KFe2Te3 [P21/m] was studied in DFT-r2SCAN, where its computed electronic band gap equals 0.83 eV.

DyIr2Si [I41/amd] was studied in DFT-PBE (remark: 4f moments left out), where its net spin moment equals 0.00 Bohr magnetons per atom.